Q: What does DFT-HSE06 give for half-Heusler YNiBi (at a pressure of 2 GPa) (remark: doubtful: the run may have ended in a false, metastable or unconverged electronic or spin state)?
A: The calculated lowest direct band-gap energy E_dir is 1.419 eV.

Task: estimate the DFT-HSE06 result for ordered AlP0.25As0.75 in P-4m2 (biaxially strained by +2% in the (001) plane).
Answer: calculated lowest direct band-gap energy E_dir 1.930 eV